Computed values

Calculations on tetragonal Sc2HfZr5N8 in I4/mmm with N12 yield a heat of formation of -1.73 eV atom⁻¹.
Calculations on a Cr_Pt center in rhombohedral PtTe in R-3m (1 out of 14) with OFR2 yield a mean density of states in a window of roughly ±0.4 eV centred on E_F of 0.498 states/eV per atom, a near-E_F spin polarization of 1.25 %, a cell spin magnetic moment of 2.743 Bohr magnetons and a maximum atom-resolved spin moment of 2.958 Bohr magnetons.
With r²SCAN, we obtain for the cubic Eu2RuH6 (110) surface in Fm-3m (slab thickness = 5.2 Å) a net spin moment of 1.56 μB per atom.
With DFT-LDA, we obtain for Zr-site vanadium (next to 6 S) in trigonal Zr3S4Se2 in P-3m1 (16.7% V doping) a computed electronic gap between occupied and empty levels of 0.000 eV.